Computed values

When the YSc2Sb3 (100) surface (I4/mmm, tetragonal) (6.3 Å thin film) is calculated with r2SCAN, the surface energy σ is 1.17 J m-2.
We ran optB88-vdW on the (0001) surface of Ru2Co (P-3m1) (6.3 Å film) (remark: doubtful: it includes the strain energy of another functional's geometry) and found that its surface energy σ is 2.53 J m-2.
We ran r2SCAN on the Ga5NP4 (100) surface (Imm2, orthorhombic) (3.7 Å thin film) and found that its surface energy σ is 0.65 J m-2.
When the (110) surface of HfNbIn (I4mm) (22.6 Å film) is calculated with PET-OMAD-S (machine-learned potential), the surface energy σ is 1.74 J m-2.
We ran HSE06 on the InSn2Se4 (110) surface (I-42d, tetragonal) (10.4 Å thin film) (remark: doubtful: it includes the strain energy of another functional's geometry) and found that its surface energy σ is 0.32 J m-2.
When the AuGaSe2 (101) surface (P42/m, tetragonal) (8.8 Å thin film) is calculated with PBEsol, the surface energy σ is 0.27 J m-2.
We ran r2SCAN on the Ag2Sn (100) surface (I4/mmm, tetragonal) (7.3 Å thin film) and found that its surface energy σ is 0.70 J m-2.
When the HfSn2GeO8 (010) surface (Cmmm, orthorhombic) (10.0 Å thin film) is calculated with r2SCAN, the surface energy σ is 1.34 J m-2.
When the (11-20) surface of MgLaNi2P2 (P-3m1) (5.9 Å film) is calculated with N12 (remark: doubtful: it includes the strain energy of another functional's geometry), the surface energy σ is 1.42 J m-2.
When the NiB (110) surface (I41/amd, tetragonal) (6.2 Å thin film) is calculated with r2SCAN+rVV10, the surface energy σ is 1.88 J m-2.
When the (100) surface of LaIr2B2C (I4/mmm) (3.8 Å film) is calculated with MACE-MPA-0 (machine-learned potential), the surface energy σ is 1.86 J m-2.
When the (010) surface of Sc6Cu5Zn (Cmmm) (20.5 Å film) is calculated with HSE06 (remark: doubtful: it includes the strain energy of another functional's geometry), the surface energy σ is 1.36 J m-2.
We ran HSE06 on the Au2SnSb (11-20) surface (R3m, rhombohedral) (10.3 Å thin film) (remark: doubtful: it includes the strain energy of another functional's geometry) and found that its surface energy σ is 0.34 J m-2.
We ran r2SCAN on the UHg2 (10-11) surface (P6/mmm, hexagonal) (9.8 Å thin film) (remark: doubtful: it includes the strain energy of another functional's geometry) and found that its surface energy σ is 1.19 J m-2.
We ran r2SCAN+rVV10 on the LiI (110) surface (Fm-3m, cubic) (10.5 Å thin film) and found that its surface energy σ is 0.32 J m-2.
When the (010) surface of HfPt3Pd4 (Immm) (4.0 Å film) is calculated with TM (remark: doubtful: it includes the strain energy of another functional's geometry), the surface energy σ is 2.35 J m-2.